First-principles data

When Mg4Cu3Zn11 (P-1, No. 2) is calculated with DFT-r2SCAN, the theoretical energy gap is 0.00 eV. We ran DFT-HSE06 on GeTcO4 (Pmn21, No. 31) and found that its theoretical energy gap is 2.62 eV. We ran DFT-HSE06 on NaC4O3N2H4Br (C2/c) and found that its theoretical energy gap is 4.44 eV. We ran HSE06+D3 on BiCd2Cl7 (P21, No. 4) and found that its theoretical energy gap is 4.40 eV.